DFT results

We ran PBEsol on HSE06 geometries on the Al$_{\mathrm{Y}}$-V$_{\mathrm{O}}$ complex in C-type Y$_{2}$O$_{3}$ (charge +1, spin 1/2, on the Y site with 6 O at a mean 2.28 Å, about C1 symmetry, nucleus: Y with 5 O at 2.20 to 2.39 Å, 4.04 Å from the atom with the most spin) (remark: hardly checked against measurements for such a metal; the orbital term is left out, and may be large; the isotropic part lacks core polarization) and found that its isotropic ⁸⁹Y hyperfine coupling a is -68.3 MHz and its axial ⁸⁹Y hyperfine coupling b (A∥ = a + 2b) is -4.91 MHz.

When Y on Hf's site next to interstitial H in HfZrO4 [Pc] (polar orthorhombic phase, Hf and Zr in alternate (001) planes, charge +1, spin 1/2, about C1 symmetry, nucleus: Y with 8 O at 2.14 to 3.06 Å and 1 H at 2.74 Å, part of the defect, 2.38 Å from the atom with the most spin) is calculated with r²SCAN on HSE06 geometries (remark: the isotropic part lacks core polarization), the isotropic ⁸⁹Y hyperfine coupling a is 0.99 MHz and the axial ⁸⁹Y hyperfine coupling b (A∥ = a + 2b) is -0.59 MHz.

We ran HSE06 hybrid DFT on the Y$_{\mathrm{Al}}$-O$_{\mathrm{i}}$ complex in α-Al$_{2}$O$_{3}$ [No. 167] (charge +2, spin 1, about C1 symmetry, nucleus: Y with 8 O at 2.07 to 2.96 Å, part of the defect, 4.21 Å from the atom with the most spin) (remark: the isotropic part lacks core polarization) and found that its isotropic ⁸⁹Y hyperfine coupling a is -3.00 MHz and its axial ⁸⁹Y hyperfine coupling b (A∥ = a + 2b) is -1.18 MHz.

We ran DD-PBE0 on HSE06 geometries on Y on Al's site next to interstitial H in wurtzite AlN [P63mc] (charge 0, spin 1/2, about Cs symmetry, nucleus: Y with 1 H at 2.15 Å and 5 N at 2.16 to 2.90 Å, part of the defect, 2.15 Å from the atom with the most spin) (remark: this charge is never the stable one; the isotropic part lacks core polarization) and found that its isotropic ⁸⁹Y hyperfine coupling a is 5.40 MHz and its axial ⁸⁹Y hyperfine coupling b (A∥ = a + 2b) is -6.31 MHz.